Calculated properties

ωB97M-V//ωB97X-D3(BJ) predicts that the gas-phase dissociative electron attachment e⁻ + PH2(OtBu) → PH2⁻ + OtBu (remark: not checked against measurements) has a thermochemical threshold at 0 K of 2.16 eV.
r2SCAN-D4//ωB97X-D3(BJ) gives the gas-phase dissociative electron attachment e⁻ + CFClBr2 → CFClBr⁻ + Br (remark: not checked against measurements) a thermochemical threshold at 0 K of 0.26 eV.